LAK on r2SCAN geometries predicts that an O atom (bonded to 3 Ga; 3.01 Å from the defect) at interstitial H (charge -1; as H on metal; nearest metals Zn at 1.6 Å, In at 1.9 Å, Zn at 2.6 Å, Ga at 3.0 Å and In at 3.3 Å) in amorphous InGaZnO4 (remark: such values missed their lab check; a learned potential made the glass; usually not the lowest form at this charge) has a quadrupole coupling C_Q of ¹⁷O of 4.83 MHz.
scalar-relativistic PBE0 predicts that a single gas-phase pair of neutral Pd and Au atoms (lowest electronic state found, relative to the separated-atom limit) (remark: not checked against measurements) has an interaction energy (1.5 Å apart) of 30.53 eV, an interaction energy (1.6 Å apart) of 18.99 eV, an interaction energy (1.8 Å apart) of 6.366 eV, an interaction energy (2 Å apart) of 1.072 eV, an interaction energy (2.2 Å apart) of -0.952 eV and an interaction energy (2.4 Å apart) of -1.551 eV.
r2SCAN ΔSCF on r2SCAN+rVV10 geometries predicts that a surface Al atom (bonded to 6 Ru and 4 Al, and to Si of the adsorbate; 0.1 Å above the adsorbate-free surface's top heavy atom) beside intact adsorbed SiI4 on clean (110) surface of RuAl (adsorbate coverage of 1.00 per nm²) (remark: its lab check passed, but had no case like this; at best metastable, as a reacted form is lower) has a core-level Al 2p3/2 binding-energy shift (relative to the substrate's own line) of 0.27 eV, an initial-state part of the Al 2p3/2 shift (relative to the substrate's own line) of 0.43 eV and a final-state (screening) part of the Al 2p3/2 shift (relative to the substrate's own line) of -0.16 eV.
r2SCAN+rVV10 predicts that the 180° domain wall on (100) in polar orthorhombic (Pca21) ZrO2 (with the tetragonal pattern reversed and the polar layers in register, strained across the polar axis by +1.5% along a and 0% along b) (remark: not checked against measurements) has a wall energy of 260.9 mJ/m², a barrier for the whole wall to move one step (with oxygen crossing the cation plane) of 21.7 mJ/m², a field that removes the barrier for the whole wall to move at 0 K (with oxygen crossing the cation plane) of 2.2 MV/cm, a change in polarization across the wall (with oxygen crossing the cation plane) of 135.3 μC/cm² and an expansion across the wall of -7 pm.
transition-state theory on rev-vdW-DF2//r2SCAN+rVV10 gives the reaction O-H* + SiMe3(NEt2) → O-SiMe3* + HNEt2 (SiMe3(NEt2) = (diethylamino)trimethylsilane) on amorphous Al$_2$O$_3$ with 7.2 OH per 100 Å² of surface (cell footprint 1.11 nm², gas pressure set to 10 Pa) (remark: this method missed its lab check on sticking probabilities; one patch of a glass that a learned potential made; the slab has a lower form) a Arrhenius activation energy of the reaction from the adsorbed state (250 °C) of 0.95 eV, a log10 of the rate constant of the reaction from the adsorbed state in s⁻¹ (250 °C) of 1.9, a log10 of the reverse rate constant in s⁻¹ (250 °C) of -2.1 and a log10 of the reaction probability per collision (250 °C) of -8.3.
ωB97M(2)//PBE0-D3(BJ) gives the gas-phase reaction ZnH(CF3) → Zn + CHF3 (remark: not checked against measurements; the program warned about an electronic state) an activation enthalpy at 298 K (one step) of 329.0 kJ/mol.
LAK on r2SCAN geometries gives an O atom (bonded to 4 In; 3.12 Å from the defect) at an O vacancy (charge +2; the missing O was bonded to 3 In; nearest metals In at 2.4 Å, In at 2.6 Å, In at 2.8 Å, In at 3.8 Å and In at 3.9 Å) in amorphous In$_2$O$_3$ (remark: such values missed their lab check; a learned potential made the glass) a quadrupole coupling C_Q of ¹⁷O of -3.51 MHz.
BEEF-vdW on rev-vdW-DF2 geometries gives an ordered monolayer of the carboxylic acid C7H6O2 (R-COOH → RCOO* + H*, R = phenyl, H* on a surface anion) on bare Cu2O(111) (4.84 molecules per nm², 3 per cell) (remark: this kind of calculation missed its lab check; such changes were mostly too negative; a non-stoichiometric surface may be more stable; not every molecule is bonded to the surface; protons moved, so the layer isn't quite the equation's product; includes a rearrangement of the surface) a change in work function on coating (the step in the vacuum level, with no band bending) of -1.59 eV.
rev-vdW-DF2 predicts that the reaction cyclo[CH2CH2CH2CH2CH2CH2CHCH]* → cyclo[CH2CH2CH2CHCH2CH2CHCH]* + H* on Ir(211) has a C-H distance in the transition state (breaking bond) of 1.49 Å, a magnitude of the transition state's imaginary frequency (rigid slab) of 558 cm-1, a net Bader charge on the adsorbate in the transition state of -0.02 e and a zero-point correction to the forward barrier of -0.18 eV.
r2SCAN gives glide on (111) with slip vector 1/2[1$\bar{1}$0] in GaP (F$\bar{4}$3m) (shuffle set, 2% biaxial compressive strain in the slip plane) (remark: not checked against measurements) a unstable stacking fault energy (also relaxed sideways) of 1424 mJ/m² and a fraction of the slip at the energy's maximum (also relaxed sideways) of 0.5.
r2SCAN+rVV10 gives CH2 adsorbed on a free monolayer of MoS2 (coverage 0.72 per nm², intact) (remark: not checked against measurements) an adsorption energy (negative if bound) of -1.78 eV.
PBEsol ΔSCF on r2SCAN+rVV10 geometries gives a C atom (bonded to H and 2 N, and to 2 W of the surface) of intact adsorbed 1,2,4-triazole on clean W(110) (adsorbate coverage of 0.88 per nm²) (remark: not checked against measurements) a core-level C 1s binding-energy shift (relative to C bonded to H and 2 N in gaseous triazole, 1.32 and 1.34 Å from its heavy neighbours, after adding the adsorbate-free surface's work function) of -1.75 eV.
HSE06 + Boltzmann transport with a constant mean free path gives Ta5Ni4P4 (I4/m) (r2SCAN structure) (remark: not checked against measurements) a transverse orbital magnetoresistance Δρ/ρ (averaged over three axes, with field times mean free path at 100 T nm) of 2.2 %, a transverse orbital magnetoresistance Δρ/ρ (averaged over three axes, with field times mean free path at 1000 T nm) of 53 %, a longitudinal orbital magnetoresistance Δρ/ρ (averaged over three axes, with field times mean free path at 100 T nm) of 0.90 % and a longitudinal orbital magnetoresistance Δρ/ρ (averaged over three axes, with field times mean free path at 1000 T nm) of 20 %.
ωB97M-V//ωB97X-D3(BJ) predicts that the gas-phase dissociation GaH3(NCMe) → GaH2(NCMe) + H (NCMe: acetonitrile) (remark: not checked against measurements) has a bond dissociation energy at 0 K of 3.50 eV.
RPBE predicts that Mo_6/WC(0001)-W (clean surface, W-terminated) (without surface reaction) (remark: the same calculation in r2SCAN+rVV10 missed its lab check; a larger cell may hold a lower, longer shape) has an energy of the heaped or upright form less the flat-lying form of 0.68 eV.
ωB97M-V/C-PCM//B3LYP-D4 predicts that the aqueous Si(OSiH$_3$)F$_2$-OSiH$_3$ + H$_2$F$_3$⁻ reaction (Si–O cleavage, SiO$_2$ cluster model) (associative pathway, 3 additional explicit waters, etchant concentration 1 mol/L) (remark: this method missed its lab check) has a Gibbs energy of the reactant complex relative to the separated reactants (25 °C) of 27.0 kJ/mol, a Gibbs energy of the first transition state relative to the separated reactants (Si-F forms and H transfer, 25 °C) of 44.0 kJ/mol, a Gibbs energy of the first intermediate relative to the separated reactants (adduct, 25 °C) of 13.4 kJ/mol, a Gibbs energy of the second transition state relative to the separated reactants (Si-F forms and 2 H transfers, 25 °C) of 37.9 kJ/mol, a Gibbs energy of the second intermediate relative to the separated reactants (adduct, 25 °C) of 12.3 kJ/mol and a Gibbs energy of the third intermediate relative to the separated reactants (adduct, 25 °C) of 14.6 kJ/mol.
r2SCAN+rVV10 predicts that the reaction HBr(g) → HBr(surface, split or whole) on HBr-covered AlN(10$\bar{1}$0) (1.1 HBr/nm², initially bare) (0.93 nm² surface cell) (remark: not checked against measurements) has a mean reaction energy (from zero up to this coverage) of -3.52 eV.
r2SCAN gives W at an interstitial site in TaC (Fm$\bar{3}$m) (remark: not checked against measurements) a solution energy (against bulk W) of 11.63 eV.
B2GP-PLYP-D3(BJ)//ωB97X-D3(BJ) gives the gas-phase dissociation WFCl4 → WFCl3 + Cl (remark: not checked against measurements) a bond dissociation energy at 0 K of 3.15 eV.
PBE0-D3(BJ) on r2SCAN+rVV10 geometries predicts that the reaction Si-O + H2 → Si-H + H-O of one molecule with one Si-O bond in a-Si$_2$N$_2$O (single site chosen for a low-energy transition state: bond length 1.63 Å, Si under attack with 3 O and 1 N neighbors, departing O with 2 Si neighbors and a bond angle of 120°) (remark: a learned potential made the glass; the attacked bond doesn't fully break) has a theoretical gap of the cell at Γ (at the transition state) of 6.01 eV and a theoretical gap of the cell at Γ (in the product) of 6.02 eV.
transition-state theory on rev-vdW-DF2//r2SCAN+rVV10 predicts that the reaction O-[C3H9Si]* + MoCl5 → O-MoCl4* + [C3H9Si]Cl at a full inhibitor layer of (dimethylamino)trimethylsilane (bound by SiMe3(NMe2) + H* → SiC3H9* + C2H7N; 2.8 per nm²), less one molecule per cell, on amorphous SiO2 with 4.1 OH per nm² (1.45 nm² cell, gas at 10 Pa) (remark: not checked against measurements; an unconfirmed saddle; one patch of a glass that a learned potential made; the slab has a lower form; with estimated vibrations) has a log10 of the rate constant of the reaction from the adsorbed state in s⁻¹ (400 °C) of -1.6.
PBEsol on r2SCAN+rVV10 geometries predicts that a free-standing (100) slab of monoclinic (P21/c) Hf$_{0.5}$Zr$_{0.5}$O$_2$ with 6 cation layers (alternating Hf/Zr layers, coverage of 2 H$_2$O per 27 Å² surface cell on each side) (remark: not checked against measurements) has an energy relative to the bulk monoclinic (P21/c) phase and free H2O at 0 K of -70.8 meV per cation.
r2SCAN+rVV10 predicts that wurtzite AlN doped with 41.7% Cr on the cation sites (zero pressure, one Al$_{28}$Cr$_{20}$N$_{48}$ SQS) (remark: an electronic state is unsure) has a mean Bader charge of Al of 2.50 e, a mean Bader charge of Cr of 1.55 e and a mean Bader charge of N of -2.10 e.
rev-vdW-DF2 predicts that cubic ScN (remark: not checked against measurements) has a harmonic free energy of formation at 200 °C (from solid Sc and N2 gas at 1 bar) of -1.867 eV/atom, a harmonic free energy of formation at 300 °C (from solid Sc and N2 gas at 1 bar) of -1.817 eV/atom and a harmonic free energy of formation at 400 °C (from solid Sc and N2 gas at 1 bar) of -1.767 eV/atom.